DFT results

r2SCAN + spin-orbit coupling run on Zr6MnTe2 [P-62m] finished: orbital magnetic moment of manganese with spins along c = 0.003 μ_B, orbital magnetic moment of manganese with spins along the a axis = 0.002 μ_B
r2SCAN + spin-orbit coupling run on GdYO2Te [I4mm] finished: orbital moment μL of Gd with magnetisation parallel to [110] = 0.016 μ_B, orbital magnetic moment of gadolinium with spins along c = 0.018 μ_B
r2SCAN + spin-orbit coupling run on Sr2MnZrO6 [#225] finished: orbital magnetic moment of manganese with spins along c = -0.016 μ_B, orbital magnetic moment of manganese with spins along the a axis = -0.016 μ_B
r2SCAN + spin-orbit coupling run on Y2Co2Ga3 [#12] finished: orbital moment per Y atom for M ∥ [−0.12 −0.37 1] = 0.000 μ_B, orbital moment per Co atom for M ∥ [−0.12 −0.37 1] = 0.063 μ_B, orbital moment per Y atom for M ∥ [1 −0.34 0.80] = -0.004 μ_B, orbital moment per Co atom for M ∥ [1 −0.34 0.80] = 0.061 μ_B
r2SCAN + spin-orbit coupling run on VCrP2 [Pmc21] finished: orbital magnetic moment of chromium with spins along c = -0.010 μ_B, orbital magnetic moment of chromium with spins along the a axis = -0.010 μ_B
r2SCAN + spin-orbit coupling run on MnInGaBr4 [P21/m] finished: Mn orbital magnetic moment (spin quantization axis along b) = 0.016 μ_B, orbital moment per Mn atom for M ∥ [1 0 0.30] = 0.014 μ_B
r2SCAN + spin-orbit coupling run on MnCo3Pt12 [P4/mmm] finished: orbital magnetic moment of manganese with spins along c = 0.022 μ_B, orbital moment μL of Mn with magnetisation parallel to [110] = 0.028 μ_B
r2SCAN + spin-orbit coupling run on Co5ZnGe3 [P63/mcm] finished: orbital magnetic moment of germanium with spins along c = -0.003 μ_B, orbital magnetic moment of germanium with spins along the a axis = -0.001 μ_B
r2SCAN + spin-orbit coupling run on Zn4MnSe5 [#82] finished: orbital magnetic moment of manganese with spins along c = 0.011 μ_B, orbital magnetic moment of manganese with spins along the a axis = 0.012 μ_B
r2SCAN + spin-orbit coupling run on Mo2CrSi [P42/mmc] finished: orbital magnetic moment of chromium with spins along c = 0.002 μ_B, orbital magnetic moment of chromium with spins along the a axis = -0.001 μ_B
r2SCAN + spin-orbit coupling run on MoNi12Sb3 [#123] finished: orbital magnetic moment of molybdenum with spins along c = -0.011 μ_B
r2SCAN + spin-orbit coupling run on NaMn2InCl6 [#15] finished: Mn orbital magnetic moment (spin quantization axis along b) = 0.005 μ_B, orbital moment per Mn atom for M ∥ [−0.43 0 1] = 0.005 μ_B
r2SCAN + spin-orbit coupling run on TiNbMnRh [#99] finished: orbital magnetic moment of niobium with spins along c = -0.006 μ_B, orbital magnetic moment of manganese with spins along c = 0.006 μ_B, orbital magnetic moment of rhodium with spins along c = 0.007 μ_B, orbital magnetic moment of niobium with spins along the a axis = 0.000 μ_B
r2SCAN + spin-orbit coupling run on MnTi4Se8 [#216] finished: orbital magnetic moment of manganese with spins along the a axis = 0.014 μ_B, Mn orbital magnetic moment (spin quantization axis along b) = 0.013 μ_B
r2SCAN + spin-orbit coupling run on MgFe6Sn6 [#191] finished: orbital magnetic moment of iron with spins along c = 0.077 μ_B, orbital magnetic moment of iron with spins along the a axis = 0.075 μ_B
r2SCAN + spin-orbit coupling run on VFe2Rh [P4/mmm] finished: orbital magnetic moment of iron with spins along c = 0.059 μ_B, orbital magnetic moment of rhodium with spins along c = 0.041 μ_B, orbital magnetic moment of iron with spins along the a axis = 0.059 μ_B, orbital magnetic moment of rhodium with spins along the a axis = 0.036 μ_B